{"compound": "bcc iron", "space_group": "Im-3m", "system": "substitutional Cd", "method": "DFT-PBEsol", "m_loc (solute) [Bohr magnetons]": 0.0, "defect-induced change in total magnetic moment [Bohr magnetons]": -3.6}
{"compound": "fcc silver", "system": "vacancy paired with substitutional vanadium, in the lowest-energy configuration along its migration path", "method": "RPBE", "m_loc (solute) [Bohr magnetons]": 2.9, "defect-induced change in total magnetic moment [Bohr magnetons]": 3.8}